First-principles data

## La2CrAl3 intermetallic in P63/mmc
MACE-MPA-0 (machine-learned potential) results
volume per atom: 22 Å³/atom

## MgIrP (magnesium iridium phosphide) in P21/c
r²SCAN results
shortest interatomic distance: 2.280 Å

## CuGeP2 in I-42d, (110) surface plane, 3.7 Å slab
optB88-vdW results
remark: doubtful: it includes the strain energy of another functional's geometry
specific surface energy: 0.9 J m-2

## Ti2Pt3Cu3 intermetallic in R32
r2SCAN+rVV10 results
remark: doubtful: it includes the strain energy of another functional's geometry
ΔHf: -0.6 eV/atom

## CoPtNi3Al3 intermetallic in P4mm
PBEsol results
volume per atom: 12 Å³/atom

## thortveitite-type Y2Si2O7, Cu_Si, 1 out of 6
r2SCAN+D3(BJ) results
substitution energy: 10.7 eV

## HfTa5C6 (hafnium tantalum carbide) in P-3m1, W_Hf, 1 out of 4
r²SCAN results
DOS within ~0.4 eV of EF: 0.287 states/eV per atom

## Ta2S3 (tantalum sulfide) in P21/m, (110) surface plane, 5.7 Å slab
HSE06 results
remark: doubtful: this k-mesh is coarse for a metal
E_vac − E_CBM: 4.3 eV

## MnCo3Fe6Ni6 in I4mm
r²SCAN results
computed bandgap: 0.0 eV

## Pb4CdTe2Se3 in Cm
PBEsol results
harmonic average of the effective mass of holes over crystal directions: 0.199 m0

## Mg2RhNiSb2 (magnesium rhodium nickel antimonide) in Ibam
HISS results
computed bandgap: 0.0 eV

## Fe2Ga2S5 (iron gallium sulfide) in P-3m1, free-standing 2D crystal, layer count 2
r2SCAN+rVV10 results
remark: not the ground state
E_vac − E_CBM: 4.0 eV

## Y2Zr2N3 in C2/m, (001) surface, 16.6 Å film
HSE06 results
DOS within ~0.2 eV of EF: 0.378 states/eV per atom

## LaAg2Si2 (lanthanum silver silicide) in I4/mmm, (100) surface plane, 6.4 Å slab
r²SCAN results
specific surface energy: 1.4 J m-2

## Sc4InC2S in P-6m2, neutral S_In, supercell size: 32 atoms
HISS results
DOS within ~0.4 eV of EF: 0.162 states/eV per atom

## MgTaIrZn intermetallic in F-43m, Cu_Ir, 1 out of 8
AM05 results
remark: doubtful: it includes the strain energy of another functional's geometry
substitution energy: 2.1 eV

## AgCu9 in P4/mmm, (110) surface, 3.7 Å film
r²SCAN results
specific surface energy: 1.6 J m-2

## In3GaPSb3 in R3m
r²SCAN results
lattice constant a: 4.446 Å
lattice parameter c: 43.71 Å

## IrAl3 intermetallic in P42/mnm, (100) surface plane, 6.5 Å slab
MACE-MPA-0 (machine-learned potential) results
specific surface energy: 1.8 J m-2

## AlP3 (aluminum phosphide), (10-11)-oriented film, thickness t ≈ 10 Å
HSE06 results
remark: doubtful: this k-mesh is coarse for a metal
E_vac − E_VBM: 4.9 eV

## Au2Cu3Al2 intermetallic in C2/m, (001) surface plane, 18.9 Å slab
r2SCAN+SOC results
workfunction: 4.4 eV

## Ca2Pd6Ge3 (calcium palladium germanide) in P31m, neutral Ge_Pd (10-fold site), 33-atom host supercell, chemical potentials taken from the elemental phases
PBEsol results
energy of formation: 0.1 eV

## Ag3AuSn4Sb4 (silver gold tin antimonide) in P-43m
LDA results
remark: doubtful: it includes the strain energy of another functional's geometry
E_mix (ref. AgSnSb and AuSnSb, both F-43m): 1.557 meV/atom

## In2Ga5P3Sb4 in Cm, O substituting for P (next to 4 In), 1 in 9
SevenNet-0 (machine-learned potential) results
substitution energy: -1.2 eV

## Cs2CaCd2O4 (cesium calcium cadmium oxide) in C2/m, N_O (6-fold site), 1 out of 12
r2SCAN+D3(BJ) results
computed largest gap near EF: 1.333 eV
computed ε(lowest unoccupied) − ε(highest occupied): 1.333 eV

## corundum-type Ga2O3, (11-20) surface plane, 7.5 Å slab
PBEsol results
E_vac − E_VBM: 7.1 eV

## HfCoAl intermetallic in P31m, neutral Hf_Co (9-fold site), supercell size: 27 atoms
MS-PBEl results
DOS within ~0.4 eV of EF: 0.628 states/eV per atom

## Sr2Cu3ZnSn4 intermetallic in C222, Bi_Sn (site 1 of 3), 1 out of 12
HSE06 results
substitution energy: 0.1 eV

## Pb4SSe3 in C2/m, (010) surface, 4.3 Å film
HISS results
E_vac − E_CBM: 3.0 eV

## W2TiMoTe8 (tungsten titanium molybdenum telluride) in Pmm2
r2SCAN-L results
DOS within ~0.4 eV of EF: 0.448 states/eV per atom

## In2Ga2AsSb3 in Pm, P_Sb (site 3 of 3), 1 out of 12
r²SCAN results
lattice constant a: 7.198 Å
cell parameter along the b axis: 4.345 Å
lattice parameter c: 7.579 Å
average distance from the dopant site to its 4 nearest neighbors: 2.497 Å
lattice volume change on a per-atom basis: -2.117 %

## MgY3Sc3Se8 (magnesium yttrium scandium selenide) in R-3m, neutral Sc_Se (5-fold site), 30-atom host supercell, chemical potentials taken from the elemental phases
PET-OMat-S (machine-learned potential) results
energy of formation: 3.5 eV